Mg2IrO4 (P2/m) / SCAN+rVV10 (remark: doubtful: it includes the strain energy of another functional's geometry) / enthalpy of formation: -1.9 eV per atom